DFT results

## CH2I + Cl⁺ + 2e⁻ channel in the electron ionization of gas-phase CH2ClI
CCSD(T)//ωB97X-D3(BJ) results
0 K thermochemical limit for the reaction: 16.21 eV